| Compound | Symmetry | Case | Method | Result | observed |
|---|---|---|---|---|---|
| wurtzite indium phosphide | P6₃mc | - | PBEsol | elastic tensor component C33 130.0 GPa; elastic tensor component C44 26.44 GPa; Poisson's ratio (Hill) 0.293; HV (empirical estimate) 4.819 GPa; longitudinal sound velocity vl (polycrystalline) 4.785 km/s; polycrystalline transverse sound velocity 2.587 km/s | InP (F-43m): microindentation hardness 540 kgf/mm², longitudinal speed of sound 4.99 km/s, transverse speed of sound 3.1 km/s; InP (zincblende, F-43m): Poisson's ratio 0.37 (single crystal, 300 K, stress and strain within (111) plane, derived from measured elastic constants, ultrasound velocity) |
| PtNiAl4 | I422 | - | RPBE | formation energy per atom -0.57 eV/atom | - |
| BaAl₂ZrO₆ | R32 | - | PBE0@PBE | computed electronic band gap 5.65 eV | - |
| ordered GeS₀.₁₂₅Se₀.₈₇₅ | Cm | -2.25% [010] uniaxial strain, lateral dimensions fixed | rev-vdW-DF2 | computed min. direct gap 0.679 eV | - |